a-SiO2 slab with 4.1 surface OH per nm², isopropanol adsorbed, 1.45 nm² periodic slab model / rev-vdW-DF2//r2SCAN+rVV10 (remark: not checked against measurements; one patch of a glass that a learned potential made; the slab has a lower form) / energy of molecular adsorption, with negative values meaning bound: -1.05 eV
bare Ru(0001), MoO2Cl2 adsorbed on a full inhibitor layer of butanethiol (bound by BuSH → C4H9S* + ½ H2; 5.7 per nm²), 1.57 nm² cell / rev-vdW-DF2//r2SCAN+rVV10 (remark: not checked against measurements; it binds more strongly between the inhibitors) / energy of molecular adsorption, with negative values meaning bound: -0.57 eV
amorphous Al2O3 with 7.2 OH per nm², trichloro(cyclopentadienyl)hafnium adsorbed, 1.11 nm² cell / r2SCAN+rVV10 (remark: not checked against measurements; includes a surface proton's move; one patch of a glass that a learned potential made; the slab has a lower form) / energy of molecular adsorption, with negative values meaning bound: -1.87 eV
clean tungsten (110) surface, chlorotrimethylsilane adsorbed, 1.13 nm² periodic slab model / r2SCAN+rVV10 / energy of molecular adsorption, with negative values meaning bound: -0.80 eV
non-crystalline Si3N4 with 4.3 surface NH2 and 4.3 surface NH per square nanometer, HfCl4 adsorbed on a full inhibitor layer of pivalic acid (bound by tBuCOOH + NH2* → C5H9O2* + NH3; 3.4 per nm²), less one molecule per cell,, 1.16 nm² periodic slab model / ωB97M-V//r2SCAN+rVV10 (remark: not checked against measurements; one patch of a glass that a learned potential made; the slab has a lower form) / energy of molecular adsorption, with negative values meaning bound: -1.71 eV
a-HfO2 slab with 6.7 surface OH per nm², tetrakis(dimethylamido)hafnium adsorbed on a full inhibitor layer of (diethylamino)trimethylsilane (bound by SiMe3(NEt2) + H* → SiC3H9* + C4H11N; 2.5 per nm²), less one molecule per cell,, 1.19 nm² periodic slab model / r2SCAN+rVV10 (remark: not checked against measurements; one patch of a glass that a learned potential made) / energy of molecular adsorption, with negative values meaning bound: -1.04 eV
bare Cu(111), bis(ethylcyclopentadienyl)ruthenium adsorbed on a full inhibitor layer of hexanethiol (bound by HexSH → C6H13S* + ½ H2; 6.1 per nm²), 1.48 nm² cell / rev-vdW-DF2//r2SCAN+rVV10 (remark: not checked against measurements) / energy of molecular adsorption, with negative values meaning bound: -0.38 eV
bare Rh(111), H2 adsorbed, 0.99 nm² cell / rev-vdW-DF2//r2SCAN+rVV10 (remark: this method missed its lab check on desorption; its electronic state is in doubt; r2SCAN+rVV10's magnetism here may be an artefact; the adsorbed molecule has a nearly broken bond) / energy of molecular adsorption, with negative values meaning bound: -0.45 eV